DFT results

t-HfO2 (space group P42/nmc) co-doped with 12.5% Al and 6.25% Ge on cation sites plus 3.12% compensating V_O per O site, zero external stress, random alloy modelled by one Hf26Al4Ge2O62 SQS / HSE (remark: not checked against measurements; the tetragonal cell is distorted, and is tetragonal only on average) / mean high-frequency relative permittivity: 4.18